- Si(001)-2×1 surface without adsorbates, band of the wag of BH2 bonded to Ge (one mode per cell) at the reacting site after the step BH3(g) → BH2* + H* (at neighbouring atoms of two dimers in one row (bare Si and bare Ge)), 2.4 nm² cell: r2SCAN+rVV10 (remark: the product may have lower forms) harmonic wavenumber 867 cm-1, harmonic wavenumber with D in place of H 682 cm-1
- α-cristobalite SiO2(101) with 4.9 single silanols per nm², band of the antisymmetric C-H stretch of CH3 bonded to N (the higher in wavenumber of 2 such; one mode per cell) at the reacting site after the step O-Hf(C5H5)(NMe2)2* → O-HfH(C5H5)(NMe2)* + MeN=CH2 (earlier: HfCp(NMe2)3 binds at O-H and loses NMe2 as HNMe2), 1.6 nm² cell: DFT (PBEsol) (remark: such values missed their lab check in r2SCAN+rVV10; the product may have lower forms) harmonic wavenumber 3036 cm-1
- monoclinic hafnium oxide, C$_{O}$–C$_{O}$ pair, charge -1, at a 4-fold site of O and a 3-fold site of O, C1 symmetry, local vibrational mode: the only one, mainly a stretch of C-C: RPBE at r2SCAN's lattice (remark: its lab check passed, but had no case like this) harmonic wavenumber 1082 cm-1
- β-Si$_{3}$N$_{4}$(0001) with 6.0 NH$_{2}$/nm² and 6.0 NH/nm², band of the scissor of NH2 bonded to Hf and Si (the lower in wavenumber of 2 such; 2 modes per cell) at the reacting site after the step N-H* + Hf(OMe)4 → N-Hf(OMe)3* + MeOH, 1.5 nm² cell: DFT (PBEsol) (remark: such values missed their lab check in r2SCAN+rVV10; the product may have lower forms) harmonic wavenumber (intensity-weighted mean) 1474 cm-1